DFT results

TeO$_2$ (No. 14) | r2SCAN+rVV10 | mass per unit volume 5.77 g cm⁻³ | decomposition energy (negative if stable) 11 meV/atom | cohesive energy (E$_{coh}$) 3.84 eV atom⁻¹ [experiment: TeO2 (P41212): density 5.75 g/cm³, cohesive energy 3.57 eV per atom (heats of formation)]
CsBaTa2S6 (P-6) | r2SCAN | enthalpy of formation -1.57 eV atom⁻¹